Simulation summary

Formula & System & Theory & Computed band gap [eV] \\
\hline
tetragonal perovskite SrZrO3 & P = 3 GPa & GLLB-SC & 6.84 \\